Computed values

We ran PBE0-D3(BJ) on gaseous TeF2 and found that its Te-F bond length (central atom to ligand) is 1.888 angstrom, its intrinsic atomic orbital charge on the central Te is 1.10 e and its q$_{Bader}$(Te), central atom is 1.33 e.
When gaseous TeF⁺ (triplet, cation of: tellurium monofluoride) is calculated with ωB97X-D3(BJ), the distance between Te and F is 1.833 angstrom.